HSE06 hybrid DFT gives a nitrogen atom occupying a carbon lattice site (N_{C}) (next to 3 Mo and 1 Si) in MoSi2C3 (P63mc) (substitution level 1/24) a density of electronic states g(E) within roughly 0.4 eV on either side of the Fermi level of 0.217 states/eV per atom.
r2SCAN+rVV10 predicts that ordered Zr0.625Ti0.375N (P4/mmm) has a density of electronic states g(E) within roughly 0.4 eV on either side of the Fermi level of 0.373 states/eV per atom.